(CH<sub>3</sub>)<sub>3</sub>CNH<sub>2</sub>* on dmpd-precovered Ru(0001) (1.3 dmpd/nm²), 1.59 nm² cell, dmpd: 2,4-dimethylpentadienyl by rev-vdW-DF2 -> d<sub>min</sub>(N–Ru), adsorbate N to surface Ru 2.25 Å, maximum C-C bond length within the adsorbate 1.54 Å, d(C–N) in the adsorbate 1.50 Å